RbSbTe2 (space group R-3m) | r2SCAN+rVV10 | m_e* (DOS): 0.24 m₀ | conduction-band effective DOS at 300 K: 3e+18 cm⁻³ | energy difference between the first and second conduction bands: 0.74 eV | hole mass: 0.95 m₀ | density of states effective mass of holes: 8.1 m₀ | 300 K effective density of valence-band states N_V: 5.7e+20 cm⁻³
Ba8Bi5Br (space group I-4) | r2SCAN+rVV10 | ⟨q_Bader⟩(Ba): 1.25 e | ⟨q_Bader⟩(Bi): -1.82 e | ⟨q_Bader⟩(Br): -0.90 e
CaMnSn (space group P4/nmm) | r²SCAN | hydrostatic pressure coefficient of the energy gap: -19.6 meV/GPa | theoretical change in band gap per unit volumetric strain: 0.95 eV | theoretical logarithmic volume derivative of the minimum direct bandgap: 0.85 eV | normalized volume derivative of the magnetic moment, (V/M)(dM/dV): 0.26 | modulus of hydrostatic compression: 48.3 GPa
CsHg2Cl5 (space group P21/m) | r2SCAN+rVV10 | number of electrons in occupied 5p states per Cs atom: 6.0 | occupied Cs 5p band center relative to the valence band maximum: -5.99 eV | number of electrons in occupied 5d states per Hg atom: 9.9 | occupied Hg 5d band center relative to the valence band maximum: -5.35 eV | number of electrons in occupied 3p states per Cl atom: 5.6 | occupied Cl 3p band center relative to the valence band maximum: -1.49 eV